1. uncovered Pt(111) substrate, one impact of a neutral 14.3 eV Xe atom, incident at 45° from the normal, on a line that passes 1.59 Å from Pt at the top and 1.69 Å from Pt at the top, slab at 0 K, depths below the host's highest atom, negative above it: r2SCAN molecular dynamics (remark: one trajectory, not a mean) projectile depth d(t = 1.3 fs) -4.23 Å, projectile depth d(t = 16.5 fs) -3.73 Å, projectile depth d(t = 30.6 fs) -3.27 Å, projectile depth d(t = 44.8 fs) -2.81 Å, projectile depth d(t = 59.1 fs) -2.35 Å, projectile depth d(t = 74 fs) -1.92 Å